First-principles data

low-density amorphous structure of InGaZnO4 at 4.75 grams per cubic centimetre, Zn atom (neighbours O at 1.94, 1.98, 1.99 and 2.44 Å; H at 1.78 Å; nearest metal Ga at 2.92 Å; 1.78 Å from the defect) at an O vacancy holding two H (charge 0; as two H on metals; the missing O was bonded to 2 In and 1 Zn; nearest metals In at 2.1 Å, In at 2.5 Å, Zn at 2.5 Å, Zn at 2.6 Å and Zn at 3.7 Å) by HSE06 ΔSCF on r2SCAN geometries (remark: not checked against measurements; a learned potential made the glass) -> XPS chemical shift ΔE_b of the Zn 2p level relative to its mean in the defect-free film 0.40 eV